Simulation summary

| Formula | Symmetry | System | Functional | γ_surf [J m-2] |
|---|---|---|---|---|
| ordered Hf0.5Ti0.5N | P-6m2 | (11-20) surface, 9.1 Å thick layer | PBEsol | 2.9 |